Ti2Ir3Rh3 (P-6m2), neutral missing rhodium atom, 24-atom host supercell, chemical potentials taken from the elemental phases by DFT (r2SCAN) => formation enthalpy 2.4 eV
SnSi11 (P31m), neutral hydrogen interstitial defect, Si-rich case, periodic cell with 36 atoms by MACE-MPA-0 (machine-learned potential) => formation enthalpy 0.9 eV
CuTi2O5 (C2/c), neutral missing oxygen atom (2-fold site), 32-atom host supercell, chemical potentials taken from the elemental phases by hybrid DFT (HSE06) (remark: doubtful: it includes the strain energy of another functional's geometry) => formation enthalpy 4.8 eV
ordered Sn0.2Ge0.8Se0.6Te0.4 (Cm), neutral tin-on-tellurium antisite defect (3-fold site), 30-atom host supercell, chemical potentials taken from the elemental phases by DFT (PBEsol) => formation enthalpy 1.2 eV
TiCrAl6 (P4/mmm), neutral missing chromium atom, 32-atom host supercell, chemical potentials taken from the elemental phases by BLYP (remark: doubtful: it includes the strain energy of another functional's geometry) => formation enthalpy 0.6 eV
CdHg6Te7 (Cm), neutral missing mercury atom (site 6 of 6), 42-atom host supercell, chemical potentials taken from the elemental phases by SevenNet-l3i5 (machine-learned potential) => formation enthalpy 0.8 eV
Hf4InTe8 (R-3m), neutral tellurium interstitial, 52-atom host supercell, chemical potentials taken from the elemental phases by optB88-vdW => formation enthalpy 1.2 eV
HgC4N2H4Br2 (C2/m), neutral missing bromine atom, 26-atom host supercell, chemical potentials taken from the elemental phases by DFT-LDA (remark: doubtful: it includes the strain energy of another functional's geometry) => formation enthalpy 2.6 eV
RaHfO3 (Pm-3m), neutral Ra-on-Hf antisite, 35-atom cell, from the pure elements by rMS-RPBEl (remark: doubtful: it includes the strain energy of another functional's geometry) => formation enthalpy 11.5 eV
Ti2MoAlC2 (P63mc), neutral Al-on-Ti antisite (3-fold site), 48-atom cell, from the pure elements by N12 (remark: doubtful: it includes the strain energy of another functional's geometry) => formation enthalpy 1.8 eV
Ti6GeSi2 (P31m), neutral missing germanium atom, 54-atom host supercell, chemical potentials taken from the elemental phases by DFT-LDA (remark: doubtful: it includes the strain energy of another functional's geometry) => formation enthalpy 3.3 eV
WMoSSe2Te (P3m1), neutral Se-on-Te antisite (site 1 of 2), 48-atom cell, from the pure elements by rVV10 => formation enthalpy -1.0 eV
ordered Cd0.25Zn0.75Te (Pmm2), neutral missing zinc atom (site 1 of 2), 32-atom host supercell, chemical potentials taken from the elemental phases by SCAN+rVV10 (remark: doubtful: it includes the strain energy of another functional's geometry) => formation enthalpy 2.3 eV
Pt9CuZn2 (P4/mmm), neutral copper-on-platinum antisite defect (site 1 of 4), 48-atom host supercell, chemical potentials taken from the elemental phases by optB88-vdW (remark: doubtful: it includes the strain energy of another functional's geometry) => formation enthalpy 0.0 eV
La2AgZn3Ga4 (P-4m2), neutral missing zinc atom (4-fold site), 30-atom host supercell, chemical potentials taken from the elemental phases by SOGGA (remark: doubtful: it includes the strain energy of another functional's geometry) => formation enthalpy 1.9 eV
ordered InAs0.75Sb0.25 (P-4m2), neutral missing antimony atom, 32-atom host supercell, chemical potentials taken from the elemental phases by PET-OMAD-S (machine-learned potential) => formation enthalpy 2.0 eV
Pt4AuZn10 (C2/m), neutral Au-on-Pt antisite (site 2 of 2), 45-atom cell, from the pure elements by DFT (r2SCAN) => formation enthalpy 0.8 eV
RhPd3 (Pm-3m), neutral Pd-on-Rh antisite, 32-atom cell, Pd-rich by DFT (PBEsol) => formation enthalpy 0.0 eV
B3P2As (P3m1), neutral missing arsenic atom, 24-atom host supercell, chemical potentials taken from the elemental phases by N12 (remark: doubtful: the cell, or its vacuum, may be too small for this result) => formation enthalpy 4.2 eV
Sr2AgGa3Ge4 (P-4m2), neutral gallium interstitial, 30-atom host supercell, chemical potentials taken from the elemental phases by r2SCAN+SOC (remark: doubtful: it includes the strain energy of another functional's geometry) => formation enthalpy 1.7 eV
SrMgAl3 (I-4m2), neutral aluminum interstitial, 45-atom host supercell, chemical potentials taken from the elemental phases by BLYP (remark: doubtful: it includes the strain energy of another functional's geometry) => formation enthalpy 2.2 eV
ordered Sn0.25Si0.25Ge0.5 (P-4m2), neutral tin-on-silicon antisite defect, 32-atom host supercell, chemical potentials taken from the elemental phases by hybrid DFT (HSE06) (remark: doubtful: it includes the strain energy of another functional's geometry) => formation enthalpy 0.0 eV
CdGa4Bi4S (Cm), neutral missing bismuth atom (site 4 of 4), 30-atom host supercell, chemical potentials taken from the elemental phases by DFT (r2SCAN) (remark: doubtful: it includes the strain energy of another functional's geometry) => formation enthalpy 2.5 eV
AuTeH (P-1), neutral missing tellurium atom, 36-atom host supercell, chemical potentials taken from the elemental phases by rVV10 => formation enthalpy 1.6 eV
Pt5AlSn (P4/mmm), neutral platinum interstitial, 28-atom host supercell, chemical potentials taken from the elemental phases by SG4 => formation enthalpy 0.1 eV
Y3Ir2Pd (Cmmm), neutral Pd-on-Y antisite (8-fold site), 24-atom cell, from the pure elements by DFT-LDA (remark: doubtful: it includes the strain energy of another functional's geometry) => formation enthalpy 2.1 eV
AgCu7 (P2/m), neutral Cu vacancy (site 1 of 5), 32-atom cell, Cu-rich by PET-OMat-S (machine-learned potential) => formation enthalpy 1.1 eV
Cd5ZnS4Se2 (Pmm2), neutral missing cadmium atom (next to 3 S and 1 Se), 24-atom host supercell, chemical potentials taken from the elemental phases by DFT (r2SCAN) => formation enthalpy 4.3 eV
ordered Hf0.2Ti0.8Te2 (P-3m1), neutral missing tellurium atom (site 5 of 5), 45-atom host supercell, chemical potentials taken from the elemental phases by MACE-MPA-0 (machine-learned potential) (remark: doubtful: it includes the strain energy of another functional's geometry) => formation enthalpy 1.8 eV
WVS2Se2 (P3m1), neutral missing selenium atom (site 2 of 4), 36-atom host supercell, chemical potentials taken from the elemental phases by HSE06+D3(BJ) (remark: doubtful: it includes the strain energy of another functional's geometry) => formation enthalpy 3.6 eV
Li2BaAs2 (I4/mmm), neutral lithium-on-arsenic antisite defect, 45-atom host supercell, chemical potentials taken from the elemental phases by DFT (r2SCAN) => formation enthalpy 2.1 eV
B3N2P (C222), neutral N-on-P antisite, 24-atom cell, from the pure elements by PET-MAD-S 1.6+D3(BJ) (machine-learned potential) => formation enthalpy -2.6 eV